Simulation summary

* Fe4Co [I4/m], (110) surface, 4.4 Å film: MEAM (force field) surface energy σ 2.49 J/m2
* TaGaO4 [I41/amd], (110) slab, 9.1 Å thick layer: PW91 (remark: doubtful: it includes the strain energy of another functional's geometry) surface energy σ 0.58 J/m2
* Fe2CoNi [Pmma], (100) surface, 5.3 Å film: DFT-PBEsol surface energy σ 2.77 J/m2
* BiInCuZr [P4/nmm], (100) slab, 8.4 Å thick layer: DFT-PBE surface energy σ 0.43 J/m2